Calculated properties

rev-vdW-DF2 run on W(CH₃)F₅ adsorbate on W(110) (remark: some starts fell apart, so it may be short-lived) finished: longest W-F bond length in the adsorbate = 2.18 Å